DFT results

PBE gives the (11-20) surface of InAl2N3 (space group P3m1) (8.1 Å film) a specific surface energy of 1.50 J/m^2.
PBE predicts that the V$_{\mathrm{Al}}^{×}$ defect (site 3 of 3) in InGa$_{2}$Al$_{3}$N$_{6}$ (space group P3m1) (cell size N$_{atoms}$ = 36) (remark: doubtful) has a total spin magnetic moment of the cell of 2.965 μ_B.